DFT results

Within HSE06 hybrid DFT, a H_i center in trigonal Li4P2S6 (lithium hexathiohypodiphosphate) in #164 (remark: further charges may be stable) is found to have a transition level ε(+/-) measured from the VBM of 1.77 eV and a transition level ε(+/-) measured down from the CBM of 1.96 eV.
A F_Te center in orthorhombic Sc2TeSe2 in #71 was studied in DD-RSH-CAM, where its transition level ε(+/0) measured from the VBM equals 1.50 eV and its donor ionization energy (+/0) equals 0.02 eV.
Within r²SCAN with HSE06 band edges, a V_Ta center in M-type holmium tantalate (remark: 4f levels left out) is found to have an acceptor ionization energy (0/-) of 2.04 eV, a transition level ε(0/-) measured down from the CBM of 3.68 eV, a transition level ε(-/2-) measured from the VBM of 2.54 eV and a transition level ε(-/2-) measured down from the CBM of 3.17 eV.
Within HSE06 hybrid DFT, a Sb_i center in trigonal BaMg2Sb2 in #164 (remark: further charges may be stable) is found to have a transition level ε(3+/2+) measured from the VBM of 0.23 eV, a transition level ε(3+/2+) measured down from the CBM of 1.13 eV, a transition level ε(2+/+) measured from the VBM of 0.38 eV, a transition level ε(2+/+) measured down from the CBM of 0.98 eV, a transition level ε(+/0) measured from the VBM of 0.96 eV and a donor ionization energy (+/0) of 0.41 eV.
A W_i center in low-temperature La2WO6 was studied in HSE06 hybrid DFT, where its transition level ε(6+/5+) measured from the VBM equals 2.64 eV, its transition level ε(6+/5+) measured down from the CBM equals 2.10 eV, its transition level ε(3+/2+) measured from the VBM equals 3.23 eV, its transition level ε(3+/2+) measured down from the CBM equals 1.51 eV, its transition level ε(2+/+) measured from the VBM equals 3.85 eV and its transition level ε(2+/+) measured down from the CBM equals 0.89 eV.
A H_i center in tetragonal SrCuTeF in #129 was studied in HSE06 hybrid DFT (remark: further charges may be stable), where its transition level ε(+/-) measured from the VBM equals 0.76 eV and its transition level ε(+/-) measured down from the CBM equals 1.79 eV.
Within HSE06 hybrid DFT, the Zr_Hf-Zr_Hf associate in baddeleyite-type hafnium dioxide is found to have an acceptor ionization energy (0/-) of 5.48 eV and a transition level ε(0/-) measured down from the CBM of 0.21 eV.
A V_N center in trigonal MgZn2N2 in #164 was studied in r²SCAN with HSE06 band edges (remark: further charges may be stable), where its transition level ε(+/0) measured from the VBM equals 1.45 eV and its donor ionization energy (+/0) equals 0.00 eV.
A H_i center in tetragonal ordered CdGe0.5Si0.5As2 in #82 was studied in r²SCAN+rVV10 with HSE06 band edges, where its transition level ε(+/-) measured from the VBM equals 0.70 eV and its transition level ε(+/-) measured down from the CBM equals 0.31 eV.
Within r²SCAN with HSE06 band edges, Co substituting for Er in KErO<sub>2</sub> in R-3m, rhombohedral (remark: further charges may be stable; 4f levels left out) is found to have a transition level ε(3+/2+) measured from the VBM of 0.08 eV, a transition level ε(3+/2+) measured down from the CBM of 5.56 eV, a transition level ε(2+/+) measured from the VBM of 0.80 eV, a transition level ε(2+/+) measured down from the CBM of 4.83 eV, a transition level ε(+/0) measured from the VBM of 1.33 eV and a donor ionization energy (+/0) of 4.31 eV.
Within DD-RSH-CAM, interstitial O in SrAs2O6 in P-31m is found to have a transition level ε(2+/+) measured from the VBM of 2.26 eV, a transition level ε(2+/+) measured down from the CBM of 5.35 eV, a transition level ε(+/0) measured from the VBM of 3.41 eV, a donor ionization energy (+/0) of 4.20 eV, a transition level ε(0/2-) measured from the VBM of 5.96 eV and a transition level ε(0/2-) measured down from the CBM of 1.65 eV.
A Mn_Hf center in monoclinic HfGe2O6 in #15 was studied in HSE06 hybrid DFT, where its acceptor ionization energy (0/-) equals 2.36 eV, its transition level ε(0/-) measured down from the CBM equals 3.60 eV, its transition level ε(-/2-) measured from the VBM equals 4.00 eV and its transition level ε(-/2-) measured down from the CBM equals 1.97 eV.
Within r²SCAN+rVV10 with HSE06 band edges, a Li_Zn center in tetragonal ordered Mg0.25Cd0.5Zn0.25Te in #82 is found to have an acceptor ionization energy (0/-) of 0.10 eV and a transition level ε(0/-) measured down from the CBM of 2.04 eV.
Within r²SCAN with HSE06 band edges, a V_Ga center in rhombohedral ordered Ga0.5Al0.5F3 in #148 is found to have a transition level ε(2-/3-) measured from the VBM of 6.27 eV and a transition level ε(2-/3-) measured down from the CBM of 2.66 eV.
A Fe_Sn center in 2H-tin(IV) sulfide was studied in r²SCAN+rVV10 with HSE06 band edges (remark: further charges may be stable), where its transition level ε(-/2-) measured from the VBM equals 2.24 eV and its transition level ε(-/2-) measured down from the CBM equals 0.08 eV.
A V_S center in orthorhombic Li3BS3 (lithium orthothioborate) in #62 was studied in DD-RSH-CAM, where its transition level ε(-/2-) measured from the VBM equals 5.05 eV and its transition level ε(-/2-) measured down from the CBM equals 0.41 eV.
Within r²SCAN+rVV10 with HSE06 band edges, a H_i center in cubic Ag3NbS4 in #215 is found to have a transition level ε(+/0) measured from the VBM of 1.27 eV, a donor ionization energy (+/0) of 1.29 eV, an acceptor ionization energy (0/-) of 1.71 eV and a transition level ε(0/-) measured down from the CBM of 0.85 eV.
A H_i center in monoclinic Bi2Ti2O7 (bismuth pyrotitanate) in #12 was studied in HSE06 hybrid DFT, where its transition level ε(+/-) measured from the VBM equals 3.14 eV and its transition level ε(+/-) measured down from the CBM equals 0.71 eV.
Within r²SCAN+rVV10 with HSE06 band edges, a Sn_Mg center in tetragonal Cu2MgSnTe4 in #82 (remark: further charges may be stable) is found to have a transition level ε(2+/+) measured from the VBM of 0.35 eV, a transition level ε(2+/+) measured down from the CBM of 0.36 eV, a transition level ε(+/0) measured from the VBM of 0.67 eV and a donor ionization energy (+/0) of 0.04 eV.
A H_i center in monoclinic Ba2Sc2(B2O5)(BO3)2 in #15 was studied in r²SCAN with HSE06 band edges, where its transition level ε(+/-) measured from the VBM equals 3.42 eV and its transition level ε(+/-) measured down from the CBM equals 1.90 eV.
Within r2SCAN meta-GGA, the Sn_Ga-Fe_Ga associate in GaN (gallium(III) nitride) is found to have a transition level ε(+/0) measured from the VBM of 1.99 eV.
A Te_Zn center in monoclinic ordered Cd0.5Zn0.5Te in #8 (site 2a at 0.49 0 0.49) was studied in r²SCAN+rVV10 with HSE06 band edges, where its transition level ε(-/2-) measured from the VBM equals 1.45 eV and its transition level ε(-/2-) measured down from the CBM equals 0.39 eV.
A Cl_O center in cubic K3OI in #221 was studied in HSE06 hybrid DFT, where its transition level ε(+/0) measured from the VBM equals 2.30 eV and its donor ionization energy (+/0) equals 0.08 eV.
Within r²SCAN with HSE06 band edges, interstitial O in alpha-AgGaO2 in R-3m is found to have an acceptor ionization energy (0/-) of 1.88 eV and a transition level ε(0/-) measured down from the CBM of 0.14 eV.